DFT results

Within r2SCAN+rVV10, the added Al atom (originally bonded to 5 F) carrying 1 C2H5 (the surface has 1 F fewer) on α-AlF$_{3}$(01$\bar{1}$2) carrying one AlF$_{3}$ adspecies (in-plane supercell area: 1.92 nm2) is found to have an Al Bader charge of 2.55 e, a summed ligand Bader charge of -0.72 e, an outward shift of the Al atom of 0.07 Å, a shortest Al–surface bond length of 1.85 Å and a N$_{b}$(Al–surface), remaining of 4.
Within r2SCAN+rVV10, a top Al atom (originally bonded to 3 O and 3 F) carrying 1 hfac (the surface has 1 F fewer) on fluorinated α-phase Al$_{2}$O$_{3}$(0001) with 15.3 F per square nanometre (in-plane supercell area: 1.37 nm2) (remark: a state may be metastable) is found to have an Al Bader charge of 2.61 e, a summed ligand Bader charge of -0.87 e, an outward shift of the Al atom of 0.05 Å, a shortest Al–surface bond length of 1.76 Å and a N$_{b}$(Al–surface), remaining of 5.